monoclinic hafnium dioxide, point defect Ag_Hf, charge +2, spin 1/2, about C1 symmetry, nucleus: Hf with 7 O at 2.01 to 2.28 Å, 2.2 Å from the atom with the most spin, mean of 2 alike / PBEsol on HSE06 geometries / net spin on the atom (in its Voronoi cell): -0.008 electrons
4H-SiC in P63mc, C on Si's site next to N on C's site, 4H polytype, charge 0, spin 1/2, on the hexagonal site of C and the quasi-cubic site of Si, about Cs symmetry, nucleus: C with 1 C at 1.57 Å and 3 Si at 1.90 to 1.95 Å, 1.57 Å from the atom with the most spin, mean of 2 alike / r2SCAN on HSE06 geometries / net spin on the atom (in its Voronoi cell): 0.012 electrons
monoclinic zirconium oxide in P2₁/c, point defect Mn_Zr, charge +1, spin 2, about C1 symmetry, nucleus: Mn with 6 O at 1.83 to 2.05 Å, part of the defect and with the most spin / PBEsol on HSE06 geometries / net spin on the atom (in its Voronoi cell): 2.740 electrons
diamond cubic elemental silicon in Fd3̄m, Ge_Si-S_Si, charge +1, spin 1/2, about C3v symmetry, nucleus: Si with 4 Si at 2.35 to 2.36 Å, 7.97 Å from the atom with the most spin, mean of 3 alike / DD-PBE0 on HSE06 geometries / net spin on the atom (in its Voronoi cell): 0.008 electrons